crystal, symmetry, case, theory, remark, result
Mg9In2Sn, P4/mmm, "neutral N interstitial, 24-atom cell", DFT (r2SCAN), -, density of states within about 0.4 eV of the Fermi energy 0.372 states/eV per atom
Cr₂B, I4/mcm, -, optB88-vdW, -, density of states within about 0.4 eV of the Fermi energy 0.846 states/eV per atom
Nb₄SiBi₂, I4/mcm, -, DFT (r2SCAN), -, average volume per atom 20 Å³ per atom
Ba₂InO₃Cl(100) surface, P4/nmm, 4.2 Å thin film, HISS, -, theoretical minimum vertical band gap 3.913 eV
Sr2Au6Zn3, R-3c, "neutral Zn vacancy, 44-atom cell, from the pure elements", hybrid DFT (HSE06), doubtful: it includes the strain energy of another functional's geometry, E_form 0.9 eV
NbCo₂Ni, R3̄m, -, PBEsol+DMFT, -, theoretical band gap 0.0 eV
Hf₅In(110) surface, P4/mmm, 8.8 Å thin film, hybrid DFT (HSE06), -, theoretical band gap 0.0 eV
eta2-AlCu, C2/m, "Ga atom occupying an Al lattice site (next to 5 Al and 6 Cu), sublattice concentration 1/15", SevenNet-l3i5 (machine-learned potential), -, substitution energy 0.2 eV
Ti5Rh, P4/mmm, "Mn substituting for Ti (next to 1 Rh and 12 Ti), 1 in 20", hybrid DFT (HSE06), -, density of states within about 0.4 eV of the Fermi energy 0.740 states/eV per atom
B2NP, Pmn21, "(100) surface, 7.2 Å film", r²SCAN+D3(BJ)-ATM, -, specific surface energy 0.4 J/m²
Sc₆Zr₂Ag, -, "(101̄0)-oriented film, about 15 Å thick, orientation given in the ordered crystal's axes, with hafnium in place of the outermost scandium", DFT (r2SCAN), -, work function Φ 3.8 eV
1T-NbSe2, P-3m1, -, HSE06+D3(BJ), -, density of states within about 0.4 eV of the Fermi energy 0.432 states/eV per atom
Sc₆SiSe₅, -, "(010)-oriented film, parent-cubic {110} orientation, thickness of about 12 Å, with replacement of the outermost scandium by iron", DFT (r2SCAN), -, magnetic moment per atom 0.5 Bohr magnetons per atom
ScZrN, P3m1, "O atom occupying a N lattice site, sublattice concentration 1/9", DFT (LDA), -, density of states within about 0.4 eV of the Fermi energy 0.804 states/eV per atom
Ti4V2C3N3, P3m1, "neutral C-on-N antisite (site 3 of 3), 48-atom cell, from the pure elements", hybrid DFT (HSE06), doubtful: it includes the strain energy of another functional's geometry, E_form 1.1 eV
Cu3AsS4, P-43m, "Be substituting for As, 1 in 4", DFT (r2SCAN), -, lattice parameter a 5.217 Å; mean dopant-site bond length (CN = 4) 2.137 Å; relative change in mean atomic volume -2.370 %